Computed values

Task: estimate the AM05 result for NpPd2Si2 (I4/mmm) (remark: not the ground state).
Answer: net magnetization 0.73 μB per atom